Ca₃SnI₈ (space group P3m1, no. 156) by GLLB-SC -> calculated band gap 3.38 eV
wurtzite boron nitride by PBE0 -> calculated band gap 7.33 eV [observed: BN (hexagonal, P63/mmc): band gap 5.96 eV (indirect)]